DFT results

The (101) surface of La5Sn3O (space group I4/mcm) (ending in Sn over 3 La) was studied in r2SCAN, where its E$_{vac}$ − E$_{F}$ equals 3.3 eV.

P vacancy in SrIn2P2 (space group P63/mmc) was studied in r²SCAN+rVV10 with HSE06 band edges, where its ZPL (e⁻ capture at q = 0) equals 0.60 eV, its Franck–Condon shift for electron capture at charge 0 equals 0.29 eV, its average phonon energy for electron capture in charge state 0 equals 19 meV, its lower-bound estimate of the Huang–Rhys parameter S for electron trapping in charge state 0 equals 15.4, its classical barrier for electron capture by multiphonon emission at a center of charge 0 equals 0.08 eV and its luminescence peak if a centre of charge 0 captures an electron radiatively equals 0.31 eV.

Within r2SCAN, CeHf3O8 (space group P-1) is found to have a calculated smallest direct gap of 2.39 eV and a calculated band gap in the presence of spin-orbit coupling of 2.30 eV.

Within HSE06, a (0 0 1)-oriented surface of Pb$_{2}$PdBr$_{6}$ (space group P2$_{1}$/c) (Br termination above Br and Pb, from the bulk band edges) is found to have an E$_{vac}$ − E$_{CBM}$ of 4.3 eV.

Tm on In's site in InGa7N8 (space group Cm) (in equilibrium with the phases into which the crystal would decompose) was studied in r²SCAN with HSE06 band edges, where its E$_{f}$(q = 0, E$_{F}$ = E$_{VBM}$) equals 1.08 eV.

A single manganese impurity atom in Zr$_{4}$CuP (space group P4/mcc) was studied in r2SCAN (remark: it replaces P; with a chemical potential of -3.6 eV for the replaced atom), where its solution enthalpy referenced to the pure solute element equals -0.62 eV.

Within r²SCAN with HSE06 band edges, interstitial H in Ca(N3)2 (space group Fddd) is found to have a donor level (+/0) above E$_{v}$ of 2.12 eV, a donor level (+/0) below E$_{c}$ of 2.65 eV, an acceptor level (0/-) above E$_{v}$ of 3.25 eV and an acceptor level (0/-) below E$_{c}$ of 1.51 eV.

Within r2SCAN, N on B's site next to interstitial H in h-BN (space group P63/mmc) is found to have a donor level (+/0) above E$_{v}$ of 1.76 eV.